With PBEsol, we obtain for Pb substituting for Ag in Pd5Ag2 (C2/c) (25% Pb) a density of states within about 0.4 eV of the Fermi energy of 1.045 states/eV per atom.
Calculations on the (10-10) surface of Y3PtAl3Ge2 (P-62m) (6.0 Å film) with HISS+SOC yield a calculated band gap E_g of 0.00 eV.
Calculations on the (100) face of tetragonal ZnCdS2 (P-4m2, No. 115) (5.9 Å thick) with HSE06 yield a surface formation energy of 0.46 J m-2.
Calculations on hexagonal Cu3Zr (P6_3/mmc, No. 194) with SevenNet-l3i5 (machine-learned potential) yield a heat of formation of -0.08 eV per atom.
With OFR2, we obtain for Ba2Sr2Cu (P4/mmm) a density of states within about 0.4 eV of the Fermi energy of 1.130 states/eV per atom.
With PBEsol, we obtain for a neutral vacancy on the Ge sublattice (12-fold site) in rhombohedral LaGe3 (R-3m, No. 166) (supercell of 48 atoms) a density of states within about 0.4 eV of the Fermi energy of 0.463 states/eV per atom.
With MACE-MPA-0 (machine-learned potential), we obtain for a Ge substitutional on As in tetragonal Mg4CsP2As (P4/mmm, No. 123) (1 out of 4) a substitutional energy of 1.27 eV.
Calculations on neutral Bi on the Sn site in tetragonal BiSn2In9 (P4/mmm, No. 123) (24 atoms per supercell, pure elements as reference) with r2SCAN+D3(BJ)-ATM (remark: doubtful: the cells may differ in a second way, such as a distortion that only some of them made, so their differences needn't come from the stated change) yield an E_f of -0.05 eV.
Calculations on Fe3Pt4Ni2 (C2/m) with OFR2 yield a density of states within about 0.4 eV of the Fermi energy of 0.830 states/eV per atom, a spin polarization ratio near the Fermi energy of -43.65 % and a max. atomic spin moment m_s of 3.141 μ_B.
Calculations on the (100) face of tetragonal NbTi4Ge3 (I4/mcm, No. 140) (10.0 Å thick) with r2SCAN yield a mean nearest-neighbour distance of 2.600 Å, a z_max − z_min of the slab's atomic positions of 9.050 Å and a minimum interatomic distance of 2.522 Å.
With HSE06, we obtain for cubic Zn3BeS4 (P-43m, No. 215) a bulk elastic modulus of 80 GPa.
Calculations on the (101) face of tetragonal SnGa6 (P4/nbm, No. 125) (7.1 Å thick) with r2SCAN yield a work function Φ of 4.11 eV.
With r2SCAN, we obtain for monoclinic NiSb7Te6 (Cm, No. 8) (long dopant–dopant distance) a calculated E_gap (HOMO-LUMO) of 0.000 eV.
Calculations on the (100) face of monoclinic Sn6Cu4AuCo (C2/m, No. 12) (18.7 Å thick) with HSE12 yield a work function Φ of 4.57 eV.
Calculations on a P substitutional on O (3-fold site) in M-type lutetium tantalate (1 out of 16) with r2SCAN+D3(BJ)-ATM yield a net magnetic moment of the simulation cell (spin only) of 1 μ_B and a max. atomic spin moment m_s of 0.433 μ_B.
Calculations on neutral S on the Hg site (site 2 of 3) in tetragonal Hg6CdMgS8 (P-42m, No. 111) (32 atoms per supercell, pure elements as reference) with r2SCAN yield an E_f of 2.07 eV.